With r2SCAN+SOC, we obtain for the point defect Al_{Ga} in Ba2Au6ZnGa (R-3m) (1 of 4 replaced) a DOS near EF (about ±0.4 eV) of 0.405 states/eV per atom.
With DFT-LDA, we obtain for MgAgPdZn (Pmmm) a DOS near EF (about ±0.4 eV) of 0.343 states/eV per atom.
With r2SCAN+rVV10, we obtain for Sr6NiPt (P312) (remark: doubtful: the average over energy may be far from the value at the Fermi level itself, and can even change the other way) a DOS near EF (about ±0.4 eV) of 0.641 states/eV per atom.
Calculations on the point defect Ga_{B} in CrB-type niobium monoboride (Cmcm) (1 of 14 replaced) with r2SCAN meta-GGA yield a DOS near EF (about ±0.4 eV) of 0.237 states/eV per atom.
With WC, we obtain for Ca substituting for Mg (7-fold site) in Ba2Mg6Sn3 (P31m) (1 in 18) a DOS near EF (about ±0.4 eV) of 0.374 states/eV per atom.
With r2SCAN meta-GGA, we obtain for the point defect N_{O} in cubic rhenium(VI) oxide (N doping level: 4.17%) (remark: doubtful) a DOS near EF (about ±0.4 eV) of 0.227 states/eV per atom.
With DFT (PBEsol), we obtain for the point defect V_{Al}^× (site 5 of 6) in NiAgCu2Al6 (Cm) (cell size N_atoms = 30) a DOS near EF (about ±0.4 eV) of 0.227 states/eV per atom.
Calculations on the point defect V_{N}^× (6-fold site) in Zr3TiNb3N8 (R-3m) (cell size N_atoms = 30) with HSE06 hybrid DFT (remark: doubtful: the cells may differ in a second way, such as a distortion that only some of them made, so their differences needn't come from the stated change) yield a DOS near EF (about ±0.4 eV) of 0.281 states/eV per atom.